Simulation summary

transition-state theory on HSE06-D3(BJ)//r²SCAN+rVV10 with a ωB97M-V cluster correction run on otherwise hydrogen-terminated Si(110) surface, reaction SiH4(g) → SiH3* + H* (dissociative adsorption) at two bonded surface atoms (bare Si and bare Si), 1.25 nm² supercell (remark: r2SCAN+rVV10 missed its lab check on barriers) finished: log10 of the number of barrier crossings per second per free site from the gas at 1 Torr, 400 °C = 1.4, log10 of the number of barrier crossings per second per free site from the gas at 1 Torr, 600 °C = 1.7, log10 of the number of barrier crossings per second per free site from the gas at 1 Torr, 800 °C = 2.0, log10 of the number of barrier crossings per second per free site from the gas at 1 Torr, 1000 °C = 2.1, log10 of the rate constant in s⁻¹ from the adsorbed state at 400 °C = 8.4, log10 of the rate constant in s⁻¹ from the adsorbed state at 600 °C = 9.2
transition-state theory on HSE06-D3(BJ)//r²SCAN+rVV10 run on clean Ge(001)-(2×1) surface, εxx = εyy = −1.5%, reaction AsH3(g) → AsH2* + H* (dissociative adsorption) at the two atoms of one dimer (bare Ge and bare Ge), 2.48 nm² supercell (remark: r2SCAN+rVV10 missed its lab check on barriers) finished: log10 of the number of barrier crossings per second per free site from the gas at 1 Torr, 300 °C = 3.4, log10 of the number of barrier crossings per second per free site from the gas at 1 Torr, 400 °C = 3.2, log10 of the number of barrier crossings per second per free site from the gas at 1 Torr, 500 °C = 3.1, log10 of the rate constant in s⁻¹ from the adsorbed state at 300 °C = 5.7, log10 of the rate constant in s⁻¹ from the adsorbed state at 400 °C = 6.7, log10 of the rate constant in s⁻¹ from the adsorbed state at 500 °C = 7.4
transition-state theory on HSE06-D3(BJ)//r²SCAN+rVV10 with a CCSD(T) cluster correction run on a-SiO₂ surface with OH coverage of 4.1 nm⁻², etch step (*O)SiCl3 + HF(g) → *OH + SiCl3F(g) (HF breaking the last Si-O back bond; once the site has reacted with 2 HCl), at the Si atom initially bonded to one O (1.61 Å) and three Cl (2.01, 2.03, 2.04 Å), 1.61 Å bond cleaved, 1.45 nm² surface cell (remark: r2SCAN+rVV10 missed its lab check on barriers; one patch of a glass that a learned potential made; one site of one small amorphous model; the surface is metastable, as it has a lower form) finished: decadic logarithm of the barrier-crossing frequency per vacant site in s⁻¹ from the gas at 1 Torr and 25 °C = -14.5, decadic logarithm of the barrier-crossing frequency per vacant site in s⁻¹ from the gas at 1 Torr and 250 °C = -7.3, decadic logarithm of the barrier-crossing frequency per vacant site in s⁻¹ from the gas at 1 Torr and 600 °C = -3.4, log10 of the rate constant in s⁻¹ for reaction from the adsorbed state at 25 °C = -13.8, log10 of the rate constant in s⁻¹ for reaction from the adsorbed state at 250 °C = -2.6, log10 of the rate constant in s⁻¹ for reaction from the adsorbed state at 600 °C = 3.3
transition-state theory on rev-vdW-DF2//r²SCAN+rVV10 run on Si(001)-(2×1):Cl, reaction SiH4(g) + Cl* → SiH3* + HCl(g) (exchange with a surface group; the two bonds swap partners) at a surface Ge atom next to Ge, 2.36 nm² supercell (remark: not checked against measurements; other bonds change too) finished: log10 of the number of barrier crossings per second per free site from the gas at 1 Torr, 400 °C = -7.4, log10 of the number of barrier crossings per second per free site from the gas at 1 Torr, 600 °C = -4.9, log10 of the number of barrier crossings per second per free site from the gas at 1 Torr, 800 °C = -3.3, log10 of the number of barrier crossings per second per free site from the gas at 1 Torr, 1000 °C = -2.2
transition-state theory on rev-vdW-DF2//r²SCAN+rVV10 run on H-terminated 4H-SiC(0001̄) with bilayer steps, reaction NH3(g) + H* → NH2* + H2(g) (exchange with a surface group; the two bonds swap partners) at a surface Si atom at a step's edge, 2.62 nm² supercell (remark: not checked against measurements) finished: log10 of the number of barrier crossings per second per free site from the gas at 1 Torr, 1100 °C = -4.4, log10 of the number of barrier crossings per second per free site from the gas at 1 Torr, 1350 °C = -3.0, log10 of the number of barrier crossings per second per free site from the gas at 1 Torr, 1600 °C = -2.0
transition-state theory on HSE06-D3(BJ)//r²SCAN+rVV10 run on β-phase Si₃N₄ (0001) surface functionalized with NH₂ at 6.0 groups/nm² and NH at 6.0 groups/nm², etch step (*N)2SnF2 + HCl(g) → (*N)SnClF2 + *NH (HCl breaking the Sn-N back bond; once the site has reacted with 1 HF; Sn in place of the reacting Si atom; the site also has a dative bond to *NH2), cell area 1.50 nm² (remark: r2SCAN+rVV10 missed its lab check on barriers; a higher saddle may lie on the way) finished: decadic logarithm of the barrier-crossing frequency per vacant site in s⁻¹ from the gas at 1 Torr and 250 °C = -17.0, decadic logarithm of the barrier-crossing frequency per vacant site in s⁻¹ from the gas at 1 Torr and 600 °C = -9.4